{"formula": "bare Ru(0001)", "case": "reaction [C9H15N2]* + Hf(NMe2)4 → NMe2* + [C9H15N2]Hf(NMe2)3* (Hf(NMe2)4 = tetrakis(dimethylamido)hafnium) at a full inhibitor layer of 1,3-diisopropylimidazol-2-ylidene (bound by IiPr → C9H15N2* + ½ H2; 1.9 per nm²), 1.57 nm² cell, gas at 10 Pa", "xc": "transition-state theory on r2SCAN+rVV10", "remark": "not checked against measurements; from a constrained structure, not a true saddle; the final products' energy is unknown; with estimated vibrations", "log10 of the net rate per site in s⁻¹, ignoring competing reactions (150 °C)": -46.1, "log10 of the net rate per site in s⁻¹, ignoring competing reactions (250 °C)": -38.6, "log10 of the net rate per site in s⁻¹, ignoring competing reactions (350 °C)": -33.4}
{"formula": "amorphous HfO2 film surface with an areal OH density of 6.7/nm²", "case": "reaction [C6H5N]H* + ZnEt2 → [C6H5N]ZnEt* + C2H6 (ZnEt2 = diethylzinc) at a full inhibitor layer of aniline (bound by aniline + OH* → C6H6N* + H2O; 4.2 per nm²), surface cell area 1.19 nm², p = 10 Pa", "xc": "transition-state theory on ωB97M-V//r2SCAN+rVV10", "remark": "not checked against measurements; one patch of a glass that a learned potential made; with estimated vibrations", "log10 of the net rate per site in s⁻¹, ignoring competing reactions (150 °C)": -16.4, "log10 of the net rate per site in s⁻¹, ignoring competing reactions (250 °C)": -13.6, "log10 of the net rate per site in s⁻¹, ignoring competing reactions (350 °C)": -11.7}